formula; case; theory; remark; segregation energy relative to a substitutional site in bulk CoSi2 (negative = favorable segregation) [eV]
Mn substituting for Co at the Σ3 (112)[1-10] symmetric tilt grain boundary in fluorite CoSi2; substituting for Co 2.2 Å from the boundary plane, one solute atom per 1.04 nm²; r2SCAN; not checked against measurements; -0.29